First-principles data

DFT-r2SCAN gives diffusion of interstitial Ar in rhodium silicide (space group #62) (resting state: Ar_Si + kicked-out Si) (remark: not checked against measurements; the small cell strains the interstitial, raising its energy; the small cell strains the saddle, raising its energy; a lower path may have been missed) a classical migration barrier in the [010] direction (no zero-point correction) of 1.51 eV and an energy barrier to diffusion along [010] with zero-point correction of 1.50 eV.